Crystal  Symmetry  Functional  Density of states within about 0.2 eV of the Fermi level [states/eV per atom]
In2 Lu6 Pd1  P-62m, #189  LDA (VWN)  1.317